First-principles data

Q: What does r2SCAN give for a suspended 0.61 nm diameter [100]-oriented nanowire of tantalum mononitride [No. 225] (12 atoms per repeat, as Ta6N6) (remark: partly reconstructed from the ideal cut)?
A: The g(E_F), electronic density of states per atom at the Fermi level is 0.290 states/(eV atom).

Q: What does PBEsol on rescaled r2SCAN geometries give for a suspended (110)-oriented film, 0.21 nm in thickness, of OsAl [No. 221] (1 atomic layer) (remark: the relaxation wasn't fully converged)?
A: The g(E_F), electronic density of states per atom at the Fermi level is 1.47 states/(eV atom).

Q: What does RPBE on rescaled r2SCAN geometries give for a suspended (110)-oriented film, 0.42 nm in thickness, of zirconium trialuminide [No. 139] (D023 structure, 3 atomic layers, both faces Al-terminated) (remark: partly reconstructed from the ideal cut)?
A: The g(E_F), electronic density of states per atom at the Fermi level is 0.401 states/(eV atom).

Q: What does RPBE on rescaled r2SCAN geometries give for a free-standing 3.11 nm thick (110) film of CuAl2 [I4/mcm] (29 atomic layers, both faces Al-terminated and cut 1.35 Å above the next Al layer, with 4.9 N atoms/nm² adsorbed in an ordered layer on the top face)?
A: The DOS(E_F) normalised by the number of atoms in the conductor is 0.382 states/(eV atom).

Q: What does LDA on PBEsol geometries give for Si randomly substituted for Al in scandium trialuminide [No. 221] (5.8 per 100 lattice sites, or 8% of the Al sites)?
A: The g(E_F), electronic density of states per atom at the Fermi level is 0.36 states/(eV atom).

Task: estimate the r2SCAN on PBEsol geometries result for Al randomly substituted for Si in nickel monosilicide [No. 62] (6.2 per 100 lattice sites, or 12% of the Si sites).
Answer: g(E_F), electronic density of states per atom at the Fermi level 0.23 states/(eV atom)

Task: estimate the r2SCAN on PBEsol geometries result for Re randomly substituted for Rh in rhodium metal [No. 225] (2.9 per 100 lattice sites).
Answer: g(E_F), electronic density of states per atom at the Fermi level 1.1 states/(eV atom)

Task: estimate the RPBE on rescaled PBEsol geometries result for a suspended 0.61 nm diameter [110]-oriented nanowire of nickel [No. 225] (7 atoms per repeat).
Answer: g(E_F), electronic density of states per atom at the Fermi level 2.18 states/(eV atom)

Task: estimate the PBEsol on rescaled r2SCAN geometries result for a suspended (0001)-oriented film, 1.28 nm in thickness, of tungsten carbide [No. 187] (9 atomic layers, both faces W-terminated, with 6.8 F atoms/nm² adsorbed in an ordered layer on the top face).
Answer: DOS(E_F) normalised by the number of atoms in the conductor 0.196 states/(eV atom)

Task: estimate the r2SCAN on PBEsol geometries result for random vacancies on the Si sublattice of cobalt monosilicide [No. 198] (6.2 per 100 lattice sites, or 12% of the Si sites, begun with parallel moments) (remark: not fully relaxed; this functional tends to overestimate metals' moments).
Answer: g(E_F), electronic density of states per atom at the Fermi level 0.27 states/(eV atom)

Task: estimate the r2SCAN on PBEsol geometries result for structurally amorphous Ti36Al24C40 (melt-quenched) (remark: some light atoms bonded to each other; not fully relaxed; a learned potential made the glass).
Answer: total DOS per atom at the Fermi energy 0.37 states/(eV atom)

Task: estimate the r2SCAN result for a free-standing 0.81 nm diameter [0001] nanowire of Pt2Al3 [P-3m1] (17 atoms per repeat, as Al10Pt7).
Answer: g(E_F), electronic density of states per atom at the Fermi level 0.386 states/(eV atom)

Task: estimate the LDA on PBEsol geometries result for randomly placed Ti atoms on Mo sites in Mo [Im-3m] (12.0 per 100 lattice sites).
Answer: g(E_F), electronic density of states per atom at the Fermi level 0.54 states/(eV atom)

Q: What does r2SCAN give for a suspended (001)-oriented film, 0.71 nm in thickness, of Ru2Al3 [No. 139] (5 atomic layers, both faces Al-terminated and cut 1.26 Å above the next Ru layer)?
A: The g(E_F), electronic density of states per atom at the Fermi level is 0.185 states/(eV atom).

Q: What does r2SCAN give for a suspended (001)-oriented film, 1.26 nm in thickness, of iridium monosilicide [No. 62] (16 atomic layers, both faces Si-terminated and cut 0.89 Å above the next Ir layer)?
A: The g(E_F), electronic density of states per atom at the Fermi level is 0.412 states/(eV atom).

Q: What does PBEsol on rescaled r2SCAN geometries give for a suspended (11-20)-oriented film, 0.68 nm in thickness, of ruthenium metal [No. 194] (5 atomic layers, with 5 H atoms/nm² adsorbed in an ordered layer on the top face) (remark: functionals differ widely on its moments)?
A: The DOS(E_F) normalised by the number of atoms in the conductor is 1.45 states/(eV atom).

Task: estimate the LDA on PBEsol geometries result for Al randomly substituted for Si in titanium disilicide [No. 70] (11.9 per 100 lattice sites, or 18% of the Si sites).
Answer: g(E_F), electronic density of states per atom at the Fermi level 0.50 states/(eV atom)

Task: estimate the PBEsol on rescaled r2SCAN geometries result for a suspended (100)-oriented film, 0.84 nm in thickness, of palladium monosilicide [No. 62] (12 atomic layers, both faces Si-terminated and cut 0.97 Å above the next Pd layer).
Answer: g(E_F), electronic density of states per atom at the Fermi level 0.286 states/(eV atom)

Task: estimate the PBEsol result for Cu randomly substituted for W in tungsten [No. 229] (6.0 per 100 lattice sites).
Answer: g(E_F), electronic density of states per atom at the Fermi level 0.48 states/(eV atom)

Q: What does LDA on PBEsol geometries give for Rh randomly substituted for Al in aluminum [No. 225] (12.0 per 100 lattice sites)?
A: The g(E_F), electronic density of states per atom at the Fermi level is 0.36 states/(eV atom).